DFT results

Q: What does r²SCAN give for an O atom (bonded to 2 In and 1 Ga; 3.08 Å from the defect) at interstitial H (charge +1; as a hydroxyl; nearest metals Zn at 2.5 Å, In at 2.6 Å, Ga at 3.0 Å, In at 3.0 Å and In at 3.2 Å) in amorphous InGaZnO4 (remark: not checked against measurements; a learned potential made the glass; includes a lasting rearrangement of the glass; without the cell's charged background, about 0.2 eV higher per unit of positive charge; with the core hole its sign may differ)?
A: The initial-state O 1s binding energy relative to the average for oxygen in the defect-free film is -0.15 eV and the initial-state chemical shift of the O 1s XPS binding energy from the same atom's defect-free value is 0.00 eV.

Task: estimate the r²SCAN result for an O atom (bonded to 1 In, 1 Ga and 1 Zn; 3.25 Å from the defect) at an O vacancy holding one H (charge +1; as H on metal; the missing O was bonded to 3 In and 1 Zn; nearest metals In at 2.1 Å, In at 2.3 Å, Zn at 2.3 Å, In at 2.4 Å and Zn at 3.2 Å) in a-InGaZnO (In:Ga:Zn = 4:2:3) (remark: not checked against measurements; a learned potential made the glass; without the cell's charged background, about 0.2 eV higher per unit of positive charge; with the core hole its sign may differ).
Answer: initial-state O 1s binding energy relative to the average for oxygen in the defect-free film -0.31 eV and initial-state chemical shift of the O 1s XPS binding energy from the same atom's defect-free value 0.05 eV

Q: What does r²SCAN give for an O atom (bonded to 3 In and 1 Zn; 2.14 Å from the defect) at interstitial H (charge +1; as a hydroxyl; nearest metals Zn at 2.7 Å, In at 2.7 Å, In at 2.9 Å, Zn at 3.0 Å and In at 3.2 Å) in amorphous In-Zn mixed oxide with a molar In-to-Zn ratio of 2:1 (remark: not checked against measurements; a learned potential made the glass; without the cell's charged background, about 0.2 eV higher per unit of positive charge; with the core hole its sign may differ)?
A: The initial-state O 1s binding energy relative to the average for oxygen in the defect-free film is -0.38 eV and the initial-state chemical shift of the O 1s XPS binding energy from the same atom's defect-free value is -0.18 eV.

Task: estimate the r²SCAN result for an O atom (bonded to 2 In, 1 Ga and 1 Zn; 3.83 Å from the defect) at an O vacancy holding one H (charge +1; as H on metal; the missing O was bonded to 3 In; nearest metals In at 2.1 Å, In at 2.1 Å, In at 2.1 Å, Ga at 3.5 Å and In at 3.8 Å) in amorphous In-Ga-Zn oxide (In:Ga:Zn = 3:1:1) (remark: not checked against measurements; a learned potential made the glass; without the cell's charged background, about 0.2 eV higher per unit of positive charge; with the core hole its sign may differ).
Answer: initial-state O 1s binding energy relative to the average for oxygen in the defect-free film 0.21 eV and initial-state chemical shift of the O 1s XPS binding energy from the same atom's defect-free value -0.03 eV